product adduct in the gas-phase ligand-exchange reaction of RuF5 with Al(CH3)2Cl to give RuClF4 and Al(CH3)2F, quartet PES by PBE0-D3(BJ)//ωB97X-D3(BJ) (remark: not checked against measurements) => enthalpy change from the free reactants at 298 K -213.1 kJ/mol
entrance-channel complex of the gas-phase IrH(PF$_{3}$)$_{4}$ + Cl → Ir(PF$_{3}$)$_{4}$ + HCl abstraction, calculated as a doublet by PBE0-D3(BJ)//ωB97X-D3(BJ) (remark: not checked against measurements; strong spin-orbit coupling is left out) => enthalpy change from the free reactants at 298 K -110.8 kJ/mol
intermediate formed when VCl4 undergoes gas-phase ligand exchange with AlH(CH3)2 to yield VHCl3 and Al(CH3)2Cl, doublet (S = 1/2), with the breaking bond not yet broken and the forming bond already formed by PW6B95-D3(BJ)//ωB97X-D3(BJ) (remark: not checked against measurements) => enthalpy change from the free reactants at 298 K -102.0 kJ/mol